IrAl (CsCl prototype), Σ5 (310)[001] symmetric tilt GB, Si on Al site (substituting on the most compressed Al site, one solute atom per 0.85 nm²) was studied in r2SCAN (remark: not checked against measurements), where its bulk-to-segregation-site energy difference for the solute, substitutional in bulk IrAl as reference (negative = exothermic segregation) equals -0.80 eV.

Within r2SCAN+rVV10, a surface O atom (bonded to 2 H and Hf; donating an H bond to Br, donating an H bond to O; 0.1 Å below the adsorbate-free surface's top heavy atom) beside reacted HBr (split into Br (with no bond to the surface) and H (on O)) on amorphous HfO2 with 6.7 OH groups/nm² (coverage 0.84 per nm²) (remark: one small patch, and a learned potential made the glass; other products may be lower) is found to have a distance from O to its nearest bonded H neighbour of 0.97 Å, a max. O-H bond distance of 1.04 Å, a d_O-Hf of 2.21 Å, a H···A contact length of the donated hydrogen bond (A = O) of 1.51 Å and a H···A contact length of the donated hydrogen bond (A = Br) of 2.50 Å.